{"formula": "Rh4Pt6Ni2CuAu3", "sg": "P1", "xc": "HSE06", "remark": "doubtful: it includes the strain energy of another functional's geometry", "ΔE_f [eV per atom]": -0.1}
{"formula": "TiPtPb", "sg": "F-43m", "xc": "SCAN", "ΔE_f [eV per atom]": -0.8}
{"formula": "In4Al3NAs6", "sg": "R3m", "xc": "r²SCAN", "ΔE_f [eV per atom]": -0.4}
{"formula": "MnNiTe", "sg": "R3m", "xc": "SevenNet-0 (machine-learned potential)", "ΔE_f [eV per atom]": -0.1}
{"formula": "Mo2W2S7Te", "sg": "P3m1", "xc": "HSE06+D3(BJ)", "remark": "doubtful: it includes the strain energy of another functional's geometry", "ΔE_f [eV per atom]": -0.9}
{"formula": "Cs2PbF2I4", "sg": "I4/mmm", "xc": "SevenNet-l3i5 (machine-learned potential)", "remark": "doubtful: it relaxed to a cell whose proportions differ from the given one's by over 8%", "ΔE_f [eV per atom]": -1.4}
{"formula": "TaIr", "sg": "Pm-3m", "xc": "rSCAN", "remark": "doubtful: it includes the strain energy of another functional's geometry", "ΔE_f [eV per atom]": -0.3}
{"formula": "BiTeF", "sg": "P3m1", "xc": "SevenNet-l3i5+D3(BJ) (machine-learned potential)", "ΔE_f [eV per atom]": -1.2}